Simulation summary

[r2SCAN + T-matrix and Boltzmann transport] zinc-blende GeSi, Cr_Ge, ordered approximant, q = -1 defect with 3 unpaired e⁻, free-carrier scattering not included (remark: this method missed its lab check on dopants that give free carriers; leaves out scattering by the defect's spin or reorientation; rough, as its electronic state depends on the k-points; the real, disordered material conducts heat much less well): κ_lat(300 K) at a defect concentration of 1×10¹⁷ cm⁻³ = 124 W/mK, κ_L at 300 K with 1 × 10¹⁸ defects/cm³ = 109 W/mK, phononic thermal conductivity at 300 K with 1 × 10¹⁹ defects per cubic centimetre = 70.2 W/mK, phononic thermal conductivity at 300 K with 1 × 10²⁰ defects per cubic centimeter = 25.5 W/mK, lattice thermal conductivity at 300 K for a defect concentration of 1 × 10²¹ cm⁻³ = 6.44 W/mK
[harmonic transition-state theory on rev-vdW-DF2] reaction Ru(PhEt)(chd)* + O* → Ru(cyclo[CH2CHCHCHCHCH])(PhEt)* + OH* on Ru(0001), PhEt: ethylbenzene, chd: 1,3-cyclohexadiene (remark: this method missed its lab check on barriers; an adsorbate's ring lies on the surface, and has nearly left its metal): log10 of the site-normalized backward rate constant in s⁻¹ at unit coverages, 300 °C = -17.4
[PBE0-D3(BJ) on r2SCAN+rVV10 geometries] non-crystalline ZrSiO₄, reaction Si-O + NH3 → Si-NH2 + H-O of one molecule with one Si-O bond, one typical bond, r(Si–O) = 1.64 Å, CN(attacked Si) = 4 O, CN(leaving O) = 1 Si + 2 Zr, θ at O = 113°, 132° relative to the bond (remark: a learned potential made the glass): theoretical HOMO–LUMO gap at Γ of the initial molecule-free cell = 6.17 eV, theoretical supercell band gap at Γ with the unreacted molecule nearby = 6.18 eV, theoretical transition-state band gap at Γ = 5.33 eV, theoretical Γ-point band gap of the product supercell = 6.00 eV
[rev-vdW-DF2] transfer of one hydrogen atom from CH₃OH* to the surface, leaving CH₂OH*, on Ir(211) initially covered with 1.6 EtCp groups/nm², surface cell area 1.82 nm² (remark: not checked against measurements): reaction energy for separately adsorbed reactants and products = -0.71 eV
[hybrid DFT (HSE06)] α-quartz SiO₂, Te_O, charge +1, spin 1/2, about C1 symmetry, nucleus: O with 2 Si at 1.62 to 1.63 Å, 3.12 Å from the atom with the most spin: oxygen-17 hyperfine interaction tensor eigenvalue closest to zero = -17.5 MHz, ¹⁷O principal hyperfine coupling constant (middle by magnitude) = -17.5 MHz, ¹⁷O HFC principal value A_ii (greatest in magnitude) = -32.5 MHz, core-polarization contribution to the ¹⁷O isotropic hyperfine coupling constant = 3.67 MHz
[hybrid DFT (HSE06)] •N≡Si2Ga dangling bond with an added H, near the interface of Si₃N₄ on polar-face GaN, a-Si₃N₄/GaN(0001) Ga-face, interface 1, 1.1 Å into the a-Si₃N₄ (remark: one site in one model; shallow levels aren't counted; a lower structure may be missing; a form with H as a separate proton is probably lower): defect charge q stable over the whole GaN bandgap = 0.00 e
[r2SCAN+rVV10] RuAl(110) (clean surface), surface Ru atom (bonded to 6 Al and 4 Ru, and to Ru of the adsorbate; 0.1 Å above the adsorbate-free surface's top heavy atom) beside intact adsorbed RuCp2, adsorbed at an areal density of 1.00/nm² (remark: partly dissociated, with a bond stretched by over 18%; at best metastable, as a reacted form is lower): length of the shortest ruthenium–aluminum bond = 2.50 Å, d_max(Ru–Al) = 2.60 Å, length of the shortest ruthenium–ruthenium bond = 3.03 Å, longest Ru–Ru bond length = 3.08 Å, length of the Ru–Ru bond to the adsorbate = 3.23 Å
[DFT (r2SCAN)] 4H-SiC, B_Si–B_C, 4H structure, net charge 0, at the C position with 4 Si atoms 1.89 Å away and the Si position with 4 C atoms 1.89 to 1.90 Å away (remark: such values missed their lab check): carbon 1s initial-state chemical shift in binding energy, referenced to the perfect lattice and averaged over the 2 atoms in the lower-valued of 2 distinct sets lying 2.2 Å from the centre of the defect = 0.33 eV, C 1s BE(defective) − BE(pristine), initial state only, single atom, higher-valued of 2 kinds of site at 2.2 Å from the defect centre = 0.40 eV, Si 2p core-electron binding energy shift ΔCEBE referenced to defect-free bulk (initial-state model, mean of 3 atoms at a distance of 2.5 Å from the defect centre) = -0.58 eV, defect-induced change in the 2p binding energy of one silicon atom 2.9 Å from the center of the defect (initial-state model, relative to the perfect crystal) = 0.22 eV, defect-induced change in the 2p binding energy of one silicon atom 3.1 Å from the center of the defect (initial-state model, relative to the perfect crystal) = 0.03 eV, Si 2p core-electron binding energy shift ΔCEBE referenced to defect-free bulk (initial-state model, mean of 2 atoms at a distance of 3.6 Å from the defect centre) = 0.01 eV
[HSE06 on r2SCAN geometries] GaN (P63mc), cleavage through a sheet of interstitial Li in the (10-10) plane, wurtzite structure, 1.51 Li per nm² or 1 per 4 primitive cells of the plane, neutral cell, cut between atomic planes 1.84 Å apart, with Ga and N outermost on both sides (remark: not checked against measurements): E_seg per Li atom (bulk → relaxed cleavage surface, negative values weaken cohesion) = -3.01 eV, relative change in relaxed W_sep vs. the pure crystal = -20.3 %, ideal work of separation to form two relaxed surfaces = 2.85 J/m2
[RPBE//r2SCAN+rVV10] beta-Ga₂O₃(010) bearing 5.8 terminal OH/nm² and 5.8 bridging OH/nm², etch step *Ga + *OH + HBr(g) → *Ga-Br + H2O(g) (HBr turning OH into H2O), 1.37 nm² surface cell (remark: not checked against measurements; a barrierless path may exist; a higher saddle may lie on the way; the saddle covers only a later part of the step; the saddle covers only part of the step): reverse barrier height measured from the adsorbed product state = 0.27 eV
[optB86b-vdW on r2SCAN geometries] MoP (P6̄m2, No. 187), dissolved Be, rich limits from the elemental reference phases or the onset of spontaneous vacancy formation, neglecting secondary compound phases (remark: the same calculation in r2SCAN missed its lab check): equilibrium activation energy Q for diffusion via P vacancies in the Mo-rich limit, measured from its lowest-energy site = 3.86 eV, equilibrium E_a for P-vacancy-assisted diffusion from the ground-state site, P-rich = 5.51 eV
[DD-r2SCAN] bixbyite In₂O₃ (Ia3̄, No. 206), V_In–Ga_In, on In bonded to 6 O at 2.19 Å on average and In bonded to 6 O at 2.19 Å on average, magnetization 1 μB per cell at charge 0 and 0 μB per cell at charge -1: (0/−) defect level above the top of the valence band = 2.67 eV, (0/−) defect level below the bottom of the conduction band = 0.85 eV
[DFT (r2SCAN)] Al (Fm-3m), Mn-Ti pair (Mn on Al's site and Ti on Al's site), 108-site supercell, 4.91 Å apart, on lattice sites 4.88 Å apart, sharing 2 host neighbours, antiparallel moments (remark: this method missed its lab check on indium's pairs in Cu and Ag; may not be converged with the k-mesh): binding energy E_b (positive values indicate an attractive interaction) = 0.032 eV
[HISS] N on Si's site near the interface of pseudomorphic Si0.75Ge0.25 on Si(001), 0.3 Å into the Si from interface 1, at a site bonded to 4 Si (remark: one site in one model; the same calculation in HSE06 missed its lab check): thermodynamic charge-state transition energy (+1/0) from the valence band top of Si₀.₇₅Ge₀.₂₅ = 0.15 eV, thermodynamic charge-state transition energy (0/-1) from the valence band top of Si₀.₇₅Ge₀.₂₅ = 0.91 eV
[r2SCAN + one-dimensional multiphonon theory with HSE06 coupling] Si, Siᵢ–Ge_Si, total spin moment of 1 μB in the +1 charge state and 0 μB in the 0 charge state, with a metastable structure in the 0 charge state (remark: one charge is never the lowest (negative U); it has rearranged away from the named sites; the carrier changes its orbital on the way; one vibration describes it poorly; from an extrapolated curve; other routes probably dominate; such values missed their lab check badly, and real capture can be far faster): σ_n (direct multiphonon, 300 K, q = +1) = 2.2e-14 cm²
[HSE06 on r2SCAN geometries] amorphous In-Zn mixed oxide with a molar In-to-Zn ratio of 2:1, O atom (bonded to 2 In and 1 Zn at 1.94 to 2.09 Å), pristine, quenched model 5 (remark: such values missed their lab check; a learned potential made the glass; the sign means little, as η is near 1): ¹⁷O quadrupole coupling constant (C_Q) = -4.47 MHz
[r2SCAN+rVV10 on rescaled PBEsol geometries] Ti (P6₃/mmc, No. 194), open step along [1-100] on the (0001) surface, average of the two alternating single-layer steps on the unreconstructed stepped (1 1 2̄ 11) surface with 8.0 Å wide terraces (remark: run without spin, though a magnetic state lies lower; such dipoles came out smaller than the few measured ones): step dipole per period along the edge (positive values lower the work function) = 0.826 D
[LAK on r2SCAN geometries] amorphous Ga-Zn mixed oxide with a molar Ga-to-Zn ratio of 5:1, O atom (bonded to 3 Ga; 3.70 Å from the defect) at interstitial H (charge -1; as a hydroxyl; nearest metals Ga at 2.4 Å, Zn at 2.5 Å, Zn at 2.5 Å, Ga at 2.6 Å and Ga at 2.7 Å) (remark: such values missed their lab check; a learned potential made the glass; metals trap two of the electrons; includes a lasting rearrangement of the glass): ¹⁷O quadrupole coupling constant (C_Q) = 4.95 MHz
[DFT (r2SCAN)] InP, Pᵢ, charge +1, Cs symmetry, local vibrational mode: the 5th highest of 7 found about its light atoms, mostly of atoms other than the defect's P, in a phonon gap: proportion of the vibrational mode's kinetic energy localised on the phosphorus neighbour with the greater share among the 2 at 2.23 Å from the defect's phosphorus = 0.39, E_kin(atom)/E_kin(mode) for P at 2.23 Å from the defect P (smaller ratio of 2 such atoms) = 0.38, fraction of the mode's kinetic energy on a nearby In atom (larger contribution of 2 such atoms) = 0.03, fractional contribution of a nearby indium atom to the kinetic energy of the mode (lesser of 2 such contributions) = 0.03, fractional contribution to the mode kinetic energy from a P atom in the neighbourhood of the defect = 0.03
[HSE06 on r2SCAN geometries] amorphous In-Zn mixed oxide with a molar In-to-Zn ratio of 1:3, O atom (bonded to 4 Zn; 2.77 Å from the defect) at interstitial H (charge -1; as H on metal; nearest metals Zn at 1.6 Å, Zn at 1.9 Å, In at 2.2 Å, Zn at 3.0 Å and Zn at 3.1 Å) (remark: such values missed their lab check; a learned potential made the glass; usually not the lowest form at this charge): ¹⁷O quadrupole coupling constant (C_Q) = 1.74 MHz
[optB88-vdW//rev-vdW-DF2] reaction Cu(acac)2* + H* → Cu(acac)* + Hacac* on Al/Cu-terminated η2-CuAl(001) (axes b < c < a), Hacac: acetylacetone (enol), acac: acetylacetonate (remark: the same calculation in rev-vdW-DF2 missed its lab check; the path's real top is probably higher; only an estimate, as no saddle converged): E_a relative to separately adsorbed reactants = 1.67 eV
[HSE06 ΔSCF on r2SCAN+rVV10 geometries] bare anatase TiO2(101), surface Ti atom (bonded to 5 O, and to F of the adsorbate; 0.7 Å below the adsorbate-free surface's top heavy atom; one of 2 alike) beside intact adsorbed ClF3, coverage 0.86 per nm² (remark: its lab check passed, but had no case like this; its calibration, in a metal, may not carry over; at best metastable, as a reacted form is lower; less sure for a transition metal in a compound): Ti 2p3/2 BE (vs. E_vac of the adsorbate-free surface, one-point calibration to experiment) = 463.67 eV
[optB88-vdW//rev-vdW-DF2] CF₃C(O)CC(CF)O(ads) → CC(O)CC(CF₃)O(ads) + F(ads) on Al/Cu-terminated θ-CuAl₂(101) (remark: not checked against measurements): reaction energy for separately adsorbed reactants and products = -2.17 eV
[r2SCAN+rVV10] free-standing (010) slab of polar orthorhombic (Pca21) ZrO₂ with 6 cation layers, polar axis ∥ c, 2 O_ads (peroxide)/27 Å² on each face (remark: not checked against measurements; the bare film is only metastable): ΔE_rxn for bare film + O₂ → surface peroxide, per O added (negative if exothermic) = 0.078 eV, ionisation potential shift relative to the clean slab (measured from the bulk valence band maximum, averaged over the two faces) = 1.66 eV